First-principles data

[r²SCAN+rVV10] stepped silicon (001)-(2×1) surface, nonrebonded SB edge structure, all other surface sites capped by H, reaction C2H2(g) → C2H2* (addition to dangling bonds; one C atom bonds to each site) at two neighbouring atoms of a step's edge (bare Si and bare Si), 4.73 nm² surface cell (remark: one of the step's bonds has already formed): ΔE_ZPE of adsorption, prior to reaction = 0.04 eV